First-principles data

At the PBEsol level, Zr4Mo2C3 (space group P3m1) (on the lattice of Ta4Mo2C3) shows a D(E) averaged from about 0.2 eV below to about 0.2 eV above E_F of 0.904 states/eV per atom.